crystal	space group	system	functional	result
Mg2ZnS3	Cc	temperature: 300	Boltzmann equation in PET-MAD, on a structure that the potential relaxed and DFT didn't	Γ_4ph/Γ_total of heat-carrying modes (300 K, BTE, ML potential) 7.0 %; phonon mean free path at 50% cumulative lattice thermal conductivity at room temperature (BTE, machine-learning potential) 103.8 nm; a-axis lattice thermal conductivity at room temperature (BTE, machine-learned potential) 15.47 W m⁻¹ K⁻¹; κL along b at room temperature (BTE, MLIP) 12.28 W m⁻¹ K⁻¹; lattice thermal conductivity along the c axis at room temperature (BTE, MLIP) 15.75 W m⁻¹ K⁻¹
tetragonal Pt6HfY	P4/mmm	-	DFT (r2SCAN)	net magnetic moment μ 0.00 Bohr magnetons per atom